Simulation summary

crystal  space group  case  theory  strain energy [meV/atom]  half-trace of the in-plane stress tensor (compression negative) [GPa]
Cs2NaCdF6  Fm-3m, #225  (001) in-plane biaxial strain of +1.2%  PET-MAD-S 1.6 (machine-learned potential)  0.840  0.656